With HSEsol, we obtain for hexagonal sodium zinc phosphide (NaZnP) (P6₃mc, hexagonal) a calculated direct gap Eg,dir of 1.332 eV.

Calculations on tetragonal Bi₂O₂Se (I4/mmm, tetragonal) (+4.5% shear strain between [100] and [001]) with HSE06 yield a calculated direct gap Eg,dir of 1.975 eV.

Calculations on SnTeO4 (Cmmm) (at 5 GPa) with GW (G0W0 from PBE) yield a calculated direct gap Eg,dir of 2.700 eV.

Calculations on cryolite-type Na₃LuF₆ (P2₁/c, monoclinic) (on the lattice of Na3ScF6) with PBEsol yield a calculated direct gap Eg,dir of 5.677 eV.